DFT results

| Crystal | Symmetry | Case | Theory | max. displacement of host atoms [Å] |
|---|---|---|---|---|
| ZrPtSi | Pnma, no. 62 | neutral interstitial nitrogen, cell size N_atoms = 24 | GGA-PBE | 0.258 |